K2LiTaO4 (space group I-4, tetragonal)
functional: DFT (r2SCAN)
field gradient Vzz (Li): 0.167 ×10²¹ V/m²
field gradient's asymmetry (Li): 0.00
quadrupole coupling size (Li): 0.161 MHz
highest NQR line (Li): 0.081 MHz
field gradient Vzz (Ta): 9.04 ×10²¹ V/m²
field gradient's asymmetry (Ta): 0.00

KBi (space group P2_1/c, monoclinic)
functional: DFT (r2SCAN)
r2SCAN gap without the coupling: 0.63 eV

Ca2Pt2Sn (space group C2/c, monoclinic)
functional: DFT (r2SCAN)
permittivity at 633 nm (ε1): -0.05
permittivity at 633 nm (ε2): 15

Nb2PtAu (space group Cmmm, orthorhombic)
functional: DFT (r2SCAN)
reflectance (450 nm): 51 %
reflectance (550 nm): 58 %
reflectance (633 nm): 65 %
reflectance (650 nm): 65 %

NaCeSe4 (space group P4/nbm, tetragonal)
functional: r2SCAN+rVV10 shifted to the HSE06 gap
refractive index at long wavelengths: 2.62
electronic permittivity: 6.85
refractive index at 589 nm: 3.31
birefringence at long wavelengths: 0.538
birefringence at 589 nm: 1.088
onset of direct absorption at 1 per μm: 2.12 eV

BaMnSe2 (space group P2_1/c, monoclinic)
functional: r2SCAN+rVV10
energy of formation: -1.60 eV/atom

Sr2AuAs2 (space group C2/m, monoclinic)
functional: r2SCAN+rVV10
elastic constant (C46): -1.0 GPa

Y4ScMg3 (space group P4/mmm, tetragonal)
functional: DFT (r2SCAN)
largest spin moment within a sphere: 0.28 μB

CrNi5Rh2 (space group I4/mmm, tetragonal)
functional: DFT (r2SCAN)
energy of formation: 0.05 eV/atom

Cu2Au3Al2 (space group Immm, orthorhombic)
functional: DFT (r2SCAN)
electrons per atom (filled shells, Cu 3d): 9.8
band centre from the Fermi level (filled shells, Cu 3d): -3.21 eV
electrons per atom (filled shells, Au 5d): 9.6
band centre from the Fermi level (filled shells, Au 5d): -5.54 eV
electrons per atom (filled shells, Al 3p): 2.6
band centre from the Fermi level (filled shells, Al 3p): -4.61 eV

Sr2SnAs2 (space group P4/mbm, tetragonal)
functional: r2SCAN+rVV10
absorption of a small sphere in water (400 to 700 nm): 15 μm²/μm³
absorption of a small sphere in water (700 to 1350 nm): 13 μm²/μm³

SrNiReO6 (space group C2, monoclinic)
functional: r2SCAN+U
energy of formation: -1.98 eV/atom

YInSn (space group P3m1, trigonal)
functional: DFT (r2SCAN)
plasma frequency: 1.79 eV
rms Fermi velocity: 6.08 ×10⁵ m/s
resistivity times mean free path: 103 ×10⁻¹⁶ Ω m²
lowest plasma frequency: 1.74 eV
highest plasma frequency: 1.81 eV
resistivity times mean free path along best axis: 100 ×10⁻¹⁶ Ω m²

BiCrO3 (space group R3c, rhombohedral)
functional: r2SCAN+U
hole mass (in the ab plane): 2.0 m_e
hole mass (along c): 3.5 m_e

La8CoRh2Cu (space group P2/m, monoclinic)
functional: DFT (r2SCAN)
electrons per atom (filled shells, La 5d): 2.2
band centre from the Fermi level (filled shells, La 5d): -1.59 eV
electrons per atom (filled shells, La 4f): 0.2
band centre from the Fermi level (filled shells, La 4f): -1.78 eV
electrons per atom (filled shells, Co 3d): 7.9
band centre from the Fermi level (filled shells, Co 3d): -1.76 eV

CsCuPuCl6 (space group C2)
functional: r2SCAN+U+rVV10
field gradient Vzz (Cs): 2.29 ×10²¹ V/m²
field gradient's asymmetry (Cs): 0.99
quadrupole coupling size (Cs): 0.190 MHz
highest NQR line (Cs): 0.036 MHz
field gradient Vzz (Cu): 1.62 ×10²¹ V/m²
field gradient's asymmetry (Cu): 0.42

Dy2VO5 (space group P2_1/c, monoclinic)
functional: hybrid DFT (HSE06)
remark: 4f moments left out
sizes of the largest moments within atomic spheres (V): 0.71 μB

BaIrSbO6 (space group P312, trigonal)
functional: DFT (r2SCAN)
Neel temperature: 52 K
mean field temperature: 69 K
Curie Weiss temperature: 40 K
magnon bandwidth: 25 meV
fastest magnon speed: 4.5 km/s
slowest magnon speed: 3.2 km/s

Ba2Sr3CaMg2Si4O16 (space group P3m1, trigonal)
functional: DFT (r2SCAN)
distance to the next valence band: 0.03 eV

AgZnGa6 (space group C2/m, monoclinic)
functional: DFT (r2SCAN)
field gradient Vzz (Ag): 6.51 ×10²¹ V/m²
field gradient's asymmetry (Ag): 0.12
field gradient Vzz (Zn): -3.05 ×10²¹ V/m²
field gradient's asymmetry (Zn): 0.76
quadrupole coupling size (Zn): 8.99 MHz
highest NQR line (Zn): 2.48 MHz

IF3 (space group Pnma)
functional: r2SCAN+rVV10
volume: 16.4 Å³/atom

Sr3Fe2GeO9 (space group P-3m1, trigonal)
functional: r2SCAN+U
unscreened plasma energy of free electrons: 1.79 eV
least unscreened plasma energy over polarisations: 1.71 eV
sunlight absorbed by an opaque piece: 71 %
daylight through a 10 nm film: 74 %
width of hyperbolic range: 0.00 eV
mean interband ε2 from 800 to 2500 nm: 8.3

MgScAlS4 (space group Imma, orthorhombic)
functional: DFT (r2SCAN)
bulk modulus: 85 GPa

TlScGa2Br6 (space group R3, rhombohedral)
functional: r2SCAN+rVV10
volume: 33.1 Å³/atom

CsNa2SbO4 (space group I-42m, tetragonal)
functional: r2SCAN shifted to the HSE06 gap
refractive index at 589 nm (across c): 1.71
refractive index at 589 nm (along c): 1.72

ZrNb2Mo2 (space group Cmcm)
functional: DFT (r2SCAN)
mean Bader basin volume (Zr): 14.7 Å³
mean Bader basin volume (Nb): 17.0 Å³
mean Bader basin volume (Mo): 20.0 Å³

BaMg3Ga (space group P21/m)
functional: DFT (r2SCAN)
bulk modulus: 28 GPa

RbAuP (space group Cmce, orthorhombic)
functional: r2SCAN+rVV10
mean Bader basin volume (Rb): 26.8 Å³
mean Bader basin volume (Au): 30.8 Å³
mean Bader basin volume (P): 25.2 Å³

La2TaRh3As4 (space group P-4m2, tetragonal)
functional: DFT (r2SCAN)
electrons per atom (filled shells, La 5d): 2.1
band centre from the Fermi level (filled shells, La 5d): -2.87 eV
electrons per atom (filled shells, La 4f): 0.2
band centre from the Fermi level (filled shells, La 4f): -1.90 eV
electrons per atom (filled shells, Ta 5d): 4.0
band centre from the Fermi level (filled shells, Ta 5d): -2.45 eV

AcIBrF (space group R3m, rhombohedral)
functional: r2SCAN+rVV10 shifted to the HSE06 gap
onset of direct absorption at 1 per μm: 4.59 eV
theoretical onset above band gap: 0.05 eV
onset of direct absorption at 10 per μm: 5.63 eV
direct absorption at 589 nm: 0.00 per μm
efficiency of an ideal solar cell 0.5 μm thick by direct absorption: 0.0 %

Hf2FeAl3 (space group R-3m, rhombohedral)
functional: DFT (r2SCAN)
permittivity at 633 nm (ε1): 0.78
permittivity at 633 nm (ε2): 17

SrMgCu2Si2 (space group P-3m1, trigonal)
functional: DFT (r2SCAN)
mean Bader basin volume (Sr): 19.4 Å³
mean Bader basin volume (Mg): 5.4 Å³
mean Bader basin volume (Cu): 18.0 Å³
mean Bader basin volume (Si): 24.3 Å³